BaNiO₃(10-10)/BiTaO₄(010) heterojunction
functional: r2SCAN+rVV10 with HSE06 band edges
band offset VBM(film) − VBM(substrate): -0.432 eV
band offset CBM(film) − CBM(substrate): -1.45 eV

NaI(100)/BaHCl(001) heterojunction
functional: r2SCAN+rVV10 with HSE06 band edges
band offset VBM(film) − VBM(substrate): 0.260 eV
band offset CBM(film) − CBM(substrate): 0.295 eV

InN(10-10)/ZnO(11-20) heterojunction
functional: r2SCAN+rVV10 with HSE06 band edges
band offset VBM(film) − VBM(substrate): 0.949 eV
band offset CBM(film) − CBM(substrate): -0.888 eV
lab value: the interface of InN with ZnO: valence band offset = 0.82 eV (in size, (0001) face, photoemission), conduction band offset = 1.85 eV (in size, (0001) face, photoemission)

BaWO₄(001)/BiSe₂(100) heterojunction
functional: r2SCAN+rVV10 with HSE06 band edges
band offset VBM(film) − VBM(substrate): -2.89 eV
band offset CBM(film) − CBM(substrate): 2.38 eV

P63/mmc MoS2(0001) on F-43m ZnTe(111)B
functional: r2SCAN+rVV10 with HSE06 band edges
band offset VBM(film) − VBM(substrate): -1.02 eV
band offset CBM(film) − CBM(substrate): -1.61 eV

cubic ZrO₂(110)/SrMoO₄(101) heterojunction
functional: r2SCAN+rVV10 with HSE06 band edges
band offset VBM(film) − VBM(substrate): 1.14 eV
band offset CBM(film) − CBM(substrate): 0.954 eV

trigonal SiO₂(01-11)/YPtSb(110) heterojunction
functional: r2SCAN+rVV10 with HSE06 band edges
band offset VBM(film) − VBM(substrate): -5.02 eV
band offset CBM(film) − CBM(substrate): 2.20 eV

YF₃(010)/AlSb(110) heterojunction
functional: r2SCAN+rVV10 with HSE06 band edges
band offset VBM(film) − VBM(substrate): -7.15 eV
band offset CBM(film) − CBM(substrate): 1.61 eV